Computed values

formula, symmetry, theory, "optical dielectric constant (real part, 633 nm)", imaginary permittivity ε″ at 633 nm
intermetallic La3AuIn2, P4/mmm, r²SCAN, -6.3, 24
intermetallic Y2Zn2Ga3, Cmcm, r²SCAN, 9.1, 26
intermetallic Mn2FeRu, F-43m, r²SCAN, 1.1, 27
intermetallic LaNi2Cu4, I4/mmm, r²SCAN, -2.2, 17
ZrPd5Si, P4/mmm, r²SCAN, 13, 31
intermetallic LaAu6Al3, P1, r²SCAN, -8.3, 21
Mg4Ag3Sn, R-3m, r²SCAN, -25, 27
intermetallic Sc2Zn17, R-3m, r²SCAN, 1.4, 27
intermetallic V3Ru2Rh, P4/mmm, r²SCAN, 0.37, 30
MnZn2, I4/mmm, r²SCAN, -7.8, 18
calcium copper silicide CaCu4Si3, P4/mmm, r²SCAN, -8.5, 6.7
intermetallic La2CuAu, Pmc2_1, r²SCAN, -8.7, 13
NbVNi2, P4/mmm, r²SCAN, -7.6, 20
tin bismuth antimonide Sn4BiSb, Pmmm, r²SCAN+rVV10, -27, 21
BaNiGe, P213, r²SCAN, 2.7, 24
intermetallic Ba2PtBi3, Fmmm, r²SCAN+rVV10, 4.6, 17
intermetallic BaPtAg2In4, R-3m, r²SCAN, -6.9, 22
intermetallic Tm6Zn23, Fm-3m, r²SCAN, -5.3, 25
intermetallic HfTa2Sn, P2_1/m, r²SCAN, 2.2, 20
Sc6P5S, C2/m, r²SCAN, 10, 10
intermetallic PtAg6Au5, Immm, r²SCAN, -12, 8.1
intermetallic BaCu13, Fm-3c, r²SCAN, -9.6, 14
intermetallic BaCuBi3, Pmn2_1, r²SCAN+rVV10, -6.8, 17
La3Ge3Si2, Cmcm, r²SCAN, -3.6, 17